Simulation summary

We ran r²SCAN on the (110) surface of K2NaCrF6 (Fm-3m) (8.8 Å film) and found that its ionization potential (IP) is 5.39 eV.